First-principles data

Compound; Symmetry; Theory; Calculated band gap with spin-orbit coupling [eV]; expt.
Ca2Sc2Pb2O; I4/mmm; HSE06; 0.00; -
NiPtS4; P2/m; r2SCAN+rVV10; 0.00; -
FeIr2; C2/m; r²SCAN; 0.00; -
Sn3Te2S2; C2/m; HSE06; 0.00; -
Cu2Au5Al2; P1; r²SCAN; 0.00; -
Hf3VP4; P3m1; r²SCAN; 0.00; -
Ba8SnGe2; C2/m; r²SCAN; 0.00; -
Ba2Ag3SnBi4; P-4m2; r2SCAN+rVV10; 0.00; -
CaLa3Ir8; R3m; r²SCAN; 0.00; -
TaFeNiRh; Pmmm; r²SCAN; 0.00; -
Pt2Ag3Au3; Pmmm; r²SCAN; 0.00; -
La6Sb5As; C2/m; HSE06; 0.00; -
Sn2TeSe; R-3m; HSE06; 0.11; -
Sc5SnS4; I4/m; r²SCAN; 0.00; -
ordered Hf0.5Ti0.5Nb2; P-1; r²SCAN; 0.00; -
Hf6MnAs2; P-62m; r²SCAN; 0.00; -
TaCo2B2; P2_1/m; r²SCAN; 0.00; -
CaPtAl2; Cmcm; r²SCAN; 0.00; -
TiIrP; Pnma; HSE06; 0.00; -
BaAg2SnTe4; I222; HSE06; 0.19; -
Zr4NiBi2; I4/mcm; r²SCAN; 0.00; -
Ca2La4Sb3O2; I4/mmm; r2SCAN+rVV10; 0.00; -
CaAg8Te6; R-3; HSE06; 0.00; -
Zr2PdSb3; P-4m2; r²SCAN; 0.00; -
lanthanum monotelluride; P6_3/mmc; r2SCAN+rVV10; 0.00; LaTe (NaCl type, Fm-3m): band gap = 0 eV (a metal, no gap)
Bi4CoFe3O12; P1; HSE06; 2.60; -
ZrRuIrGa; F-43m; r²SCAN; 0.00; -
Ba2SnBiAs; P2_1/m; HSE06; 0.00; -
Cu2MnSbS4; I-42m; r²SCAN; 0.00; -
Mg5RhPt6; Immm; r²SCAN; 0.00; -
Ca2CuIrN2; Pmmm; HSE06; 0.00; -
Mn2Pd8Sb; C2/m; r²SCAN; 0.00; -